## HgCN2 (P21/c)
r²SCAN+rVV10 results
gap slope with pressure: -13.9 meV/GPa
computed gap slope with log volume: 0.51 eV
computed least direct gap slope with log volume: 1.28 eV
hydrostatic bulk modulus: 36.7 GPa

## C3HO6Tb (Pnma)
r²SCAN+rVV10 results
remark: 4f levels left out
gap slope with pressure: -25.7 meV/GPa
computed gap slope with log volume: 2.20 eV
computed least direct gap slope with log volume: 2.06 eV
hydrostatic bulk modulus: 85.6 GPa

## CeHg3Se2F6 (C2/m)
r²SCAN+rVV10 results
gap slope with pressure: -46.6 meV/GPa
computed gap slope with log volume: 2.54 eV
computed least direct gap slope with log volume: 2.03 eV
hydrostatic bulk modulus: 54.5 GPa

## GaTeSe2 (Pm)
r²SCAN+rVV10 results
gap slope with pressure: -8.2 meV/GPa
computed gap slope with log volume: 0.18 eV
computed least direct gap slope with log volume: 0.18 eV
hydrostatic bulk modulus: 21.9 GPa

## RbC3O3N7 (Pca21)
r2SCAN results
gap slope with pressure: -47.0 meV/GPa
computed gap slope with log volume: 0.75 eV
computed least direct gap slope with log volume: 0.74 eV
hydrostatic bulk modulus: 16.0 GPa

## changchengite (BiIrS)
r2SCAN results
gap slope with pressure: 14.7 meV/GPa
computed gap slope with log volume: -2.02 eV
computed least direct gap slope with log volume: -0.88 eV
hydrostatic bulk modulus: 137 GPa

## SrLaCuO4 (I4mm)
r2SCAN results
gap slope with pressure: -3.3 meV/GPa
computed gap slope with log volume: 0.49 eV
computed least direct gap slope with log volume: 0.49 eV
log moment slope with log volume: 0.15
hydrostatic bulk modulus: 147 GPa

## Cs3Bi2Cl9 (P-3m1)
r²SCAN+rVV10 results
gap slope with pressure: -101 meV/GPa
computed gap slope with log volume: 1.60 eV
computed least direct gap slope with log volume: 1.60 eV
hydrostatic bulk modulus: 15.8 GPa

## TlTiWO5F (Ima2)
r2SCAN results
gap slope with pressure: -10.7 meV/GPa
computed gap slope with log volume: 0.91 eV
computed least direct gap slope with log volume: 0.04 eV
hydrostatic bulk modulus: 85.2 GPa

## C7H8BrCuNO (P-1)
r²SCAN+rVV10 results
gap slope with pressure: -35.6 meV/GPa
computed gap slope with log volume: 0.47 eV
computed least direct gap slope with log volume: 0.46 eV
hydrostatic bulk modulus: 13.3 GPa

## NaGa(SeO3)2 (Pnma)
r2SCAN results
gap slope with pressure: 36.8 meV/GPa
computed gap slope with log volume: -2.12 eV
computed least direct gap slope with log volume: -2.10 eV
hydrostatic bulk modulus: 57.5 GPa

## NaY3SiS7 (P63)
r2SCAN results
gap slope with pressure: -49.9 meV/GPa
computed gap slope with log volume: 3.36 eV
computed least direct gap slope with log volume: 2.87 eV
hydrostatic bulk modulus: 67.2 GPa

## CsTl(BH4)2 (R-3m)
r2SCAN results
gap slope with pressure: -55.9 meV/GPa
computed gap slope with log volume: 0.83 eV
computed least direct gap slope with log volume: 1.27 eV
hydrostatic bulk modulus: 14.8 GPa

## CuCo2FeCr8S16 (R3m)
r2SCAN results
gap slope with pressure: -18.8 meV/GPa
computed gap slope with log volume: 1.75 eV
computed least direct gap slope with log volume: 0.96 eV
log moment slope with log volume: 0.52
hydrostatic bulk modulus: 93.5 GPa

## Sn(BF4)F (Cc)
r²SCAN+rVV10 results
gap slope with pressure: -88.3 meV/GPa
computed gap slope with log volume: 1.54 eV
computed least direct gap slope with log volume: 0.58 eV
hydrostatic bulk modulus: 17.4 GPa

## Co3VSe2S2 (Cmm2)
r2SCAN results
gap slope with pressure: -33.6 meV/GPa
computed gap slope with log volume: 1.36 eV
computed least direct gap slope with log volume: 1.35 eV
log moment slope with log volume: 0.48
hydrostatic bulk modulus: 40.3 GPa

## Nb2S9 (P-1)
r²SCAN+rVV10 results
gap slope with pressure: -102 meV/GPa
computed gap slope with log volume: 1.74 eV
computed least direct gap slope with log volume: 1.47 eV
hydrostatic bulk modulus: 17.1 GPa

## SrAgScS3 (P21/m)
r2SCAN results
gap slope with pressure: -24.1 meV/GPa
computed gap slope with log volume: 1.35 eV
computed least direct gap slope with log volume: 0.83 eV
hydrostatic bulk modulus: 56.1 GPa

## Mg2GeO4 (Pnma)
r2SCAN results
gap slope with pressure: 35.6 meV/GPa
computed gap slope with log volume: -4.31 eV
computed least direct gap slope with log volume: -4.31 eV
hydrostatic bulk modulus: 121 GPa
observed: bulk modulus = 122.6 GPa (olivine, 298 K)

## Ca3As2P (P-62m)
r²SCAN+rVV10 results
gap slope with pressure: -5.7 meV/GPa
computed gap slope with log volume: 0.31 eV
hydrostatic bulk modulus: 54.1 GPa

## CsPr(CO3)2 (P-1)
r2SCAN results
remark: 4f levels left out
gap slope with pressure: 30.7 meV/GPa
computed gap slope with log volume: -1.34 eV
computed least direct gap slope with log volume: -1.67 eV
hydrostatic bulk modulus: 43.8 GPa

## SrCoP2O7 (P21/c)
r²SCAN+U results
gap slope with pressure: -11.4 meV/GPa
computed gap slope with log volume: 0.80 eV
computed least direct gap slope with log volume: 0.80 eV
log moment slope with log volume: 0.00
hydrostatic bulk modulus: 70.3 GPa

## Cu2MgIn2S5 (Cm)
r2SCAN results
gap slope with pressure: 50.1 meV/GPa
computed gap slope with log volume: -3.49 eV
computed least direct gap slope with log volume: -3.49 eV
hydrostatic bulk modulus: 69.7 GPa

## BaBi7Ti6O24 (P1)
r2SCAN results
gap slope with pressure: -24.2 meV/GPa
computed gap slope with log volume: 2.02 eV
computed least direct gap slope with log volume: 0.79 eV
hydrostatic bulk modulus: 83.8 GPa

## CaMgNiF6 (P-31c)
r²SCAN+U results
gap slope with pressure: 9.4 meV/GPa
computed gap slope with log volume: -0.78 eV
computed least direct gap slope with log volume: -0.78 eV
log moment slope with log volume: -0.01
hydrostatic bulk modulus: 82.9 GPa

## Mg3As2 (Ia-3)
r2SCAN results
gap slope with pressure: -14.9 meV/GPa
computed gap slope with log volume: 0.81 eV
computed least direct gap slope with log volume: 0.81 eV
hydrostatic bulk modulus: 54.6 GPa

## C10H7F2MnO2 (P-1)
r²SCAN+rVV10 results
gap slope with pressure: -6.6 meV/GPa
computed gap slope with log volume: 0.09 eV
computed least direct gap slope with log volume: -0.29 eV
hydrostatic bulk modulus: 13.4 GPa

## Ca2NiRhO6 (C2/m)
r²SCAN+U results
gap slope with pressure: -4.0 meV/GPa
computed gap slope with log volume: 0.59 eV
log moment slope with log volume: 0.48
hydrostatic bulk modulus: 148 GPa

## Ba3AlS4Cl (Pnma)
r²SCAN+rVV10 results
gap slope with pressure: 14.7 meV/GPa
computed gap slope with log volume: -0.67 eV
computed least direct gap slope with log volume: -0.58 eV
hydrostatic bulk modulus: 45.7 GPa

## Li8TaNb7O24 (R3)
r2SCAN results
gap slope with pressure: 8.3 meV/GPa
computed gap slope with log volume: -0.98 eV
hydrostatic bulk modulus: 118 GPa

## Cu2GeS3 (Fdd2)
r2SCAN results
gap slope with pressure: 47.8 meV/GPa
computed gap slope with log volume: -3.93 eV
computed least direct gap slope with log volume: -3.93 eV
hydrostatic bulk modulus: 82.2 GPa

## Ca3MgO4 (Cmmm)
r2SCAN results
gap slope with pressure: -6.1 meV/GPa
computed gap slope with log volume: 0.76 eV
computed least direct gap slope with log volume: 0.41 eV
hydrostatic bulk modulus: 125 GPa